Computed values

TaAlCa<sub>2</sub>O<sub>6</sub> (space group P2<sub>1</sub>/c), point defect S<sub>O</sub> (site 1 of 3), 1 out of 24 by DFT-LDA → calculated widest gap near the Fermi level 3.371 eV, calculated gap between filled and empty levels 3.371 eV
Ti4GeC2Bi (space group P-6m2) by GGA-PBEsol → volume 14.3 Å³ per atom
Zr<sub>2</sub>IClBr<sub>4</sub> (space group Amm2) by rev-vdW-DF2 → density of states within about 0.4 eV of the Fermi level 0.633 states/eV per atom, energy of mixing from ZrIBr2 and ZrClBr2 in the Cmcm structure 3.950 meV/atom
CuFeSb, (100) film, about 8 Å thick, with Ag for the outermost Cu by PBEsol+DMFT → largest lasting moment of a d shell in the paramagnet 2.075 μB, largest instantaneous moment of a d shell 2.421 μB